With r²SCAN+U, we obtain for orthorhombic CrVO4 (Cmcm) a vibrational Helmholtz free energy at 50 K of 80 meV/atom, a vibrational Helmholtz free energy at 100 K of 79 meV/atom, a vibrational Helmholtz free energy at 200 K of 73 meV/atom, a vibrational Helmholtz free energy at 298 K of 61 meV/atom, a vibrational Helmholtz free energy at 600 K of -11 meV/atom and a vibrational Helmholtz free energy at 1000 K of -160 meV/atom. With r2SCAN meta-GGA, we obtain for Li4TlF7 (F-43m) a vibrational Helmholtz free energy at 50 K of 57 meV/atom, a vibrational Helmholtz free energy at 100 K of 55 meV/atom, a vibrational Helmholtz free energy at 200 K of 43 meV/atom, a vibrational Helmholtz free energy at 298 K of 24 meV/atom, a vibrational Helmholtz free energy at 600 K of -74 meV/atom and a vibrational Helmholtz free energy at 1000 K of -261 meV/atom.